According to r²SCAN, hexagonal palladium silicide has a density of 9.45 g/cc, an energy above the convex hull of competing phases of -102 meV atom⁻¹, an energy of cohesion of 4.97 eV atom⁻¹ and a total DOS at the Fermi energy of 0.19 per eV per atom. Experimentally, Pd2Si (P-62m) has a density of 9.6 g/cm³. At the r²SCAN level, TiW2Cd in P4/nmm shows a density of 12.70 g/cc, an energy above the convex hull of competing phases of 52 meV atom⁻¹, an energy of cohesion of 5.45 eV atom⁻¹ and a total DOS at the Fermi energy of 0.52 per eV per atom. According to r²SCAN, KZn3InSe5 in P212121 has a density of 4.90 g/cc, an energy above the convex hull of competing phases of 80 meV atom⁻¹ and an energy of cohesion of 2.91 eV atom⁻¹. At the r²SCAN level, Ga3ZnHgAs3Se2 in Cc shows a density of 5.95 g/cc, an energy above the convex hull of competing phases of 29 meV atom⁻¹ and an energy of cohesion of 2.89 eV atom⁻¹. According to r²SCAN, Ca2PtO2H2S2 in C2/m has a density of 3.92 g/cc and an energy of cohesion of 4.63 eV atom⁻¹. At the r2SCAN+rVV10 level, Al2MgTe4 in Pc shows a density of 4.33 g/cc, an energy above the convex hull of competing phases of -14 meV atom⁻¹ and an energy of cohesion of 3.44 eV atom⁻¹. According to r²SCAN, Ba2NiRhP2 in Cmc21 has a density of 5.84 g/cc, an energy above the convex hull of competing phases of 17 meV atom⁻¹, an energy of cohesion of 4.55 eV atom⁻¹ and a total DOS at the Fermi energy of 0.51 per eV per atom. According to r²SCAN, Be30La2Si3 in P-6 has a density of 2.90 g/cc, an energy of cohesion of 3.96 eV atom⁻¹ and a total DOS at the Fermi energy of 0.122 per eV per atom. According to r²SCAN, KBa3Sn2TaO10 in I4mm has a density of 6.86 g/cc, an energy above the convex hull of competing phases of 30 meV atom⁻¹ and an energy of cohesion of 5.58 eV atom⁻¹. According to r2SCAN+rVV10, BiBa2KI2 in P4/mmm has a density of 5.39 g/cc, an energy above the convex hull of competing phases of 98 meV atom⁻¹ and an energy of cohesion of 3.32 eV atom⁻¹. At the r²SCAN level, Mg2PN3 in P42/mnm shows a density of 2.96 g/cc, an energy above the convex hull of competing phases of 66 meV atom⁻¹ and an energy of cohesion of 4.59 eV atom⁻¹. According to r2SCAN+rVV10, Ba40MoCBi15O15 in Cm has a density of 6.05 g/cc, an energy above the convex hull of competing phases of 133 meV atom⁻¹, an energy of cohesion of 4.27 eV atom⁻¹ and a total DOS at the Fermi energy of 0.00 per eV per atom. At the r²SCAN level, CaSc2O in P4/nmm shows a density of 3.12 g/cc, an energy of cohesion of 4.79 eV atom⁻¹ and a total DOS at the Fermi energy of 0.47 per eV per atom. According to r²SCAN, V2InO4 in I41/amd has a density of 5.71 g/cc, an energy above the convex hull of competing phases of 80 meV atom⁻¹, an energy of cohesion of 5.56 eV atom⁻¹ and a total DOS at the Fermi energy of 0.17 per eV per atom. According to r²SCAN, TiSrN2 in P4/nmm has a density of 4.68 g/cc, an energy above the convex hull of competing phases of -134 meV atom⁻¹ and an energy of cohesion of 5.62 eV atom⁻¹. According to r²SCAN, Sn5Mg2Te8 in P-3m1 has a density of 5.89 g/cc, an energy above the convex hull of competing phases of 35 meV atom⁻¹, an energy of cohesion of 2.95 eV atom⁻¹ and a total DOS at the Fermi energy of 0.43 per eV per atom.